Calculated properties

| compound | symmetry | system | method | a_iso(¹⁷O) [MHz] | A_dip(¹⁷O) (A∥ = A_iso + 2A_dip) [MHz] | ¹⁷O NQCC [MHz] | η_EFG | net unpaired spin inside the atomic Voronoi polyhedron [electrons] | PAW-sphere s spin population of the atom [electrons] |
|---|---|---|---|---|---|---|---|---|---|
| monoclinic HfO2 | P21/c | Sc on Hf's site next to Ta on Hf's site, charge +1, spin 1/2, about C1 symmetry, nucleus: O with 2 Hf at 2.03 to 2.11 Å and 1 Sc at 2.05 Å, 2.77 Å from the atom with the most spin | DFT-HSE06 | -6.35 | -6.22 | 0.72 | 0.46 | 0.035 | 0.001 |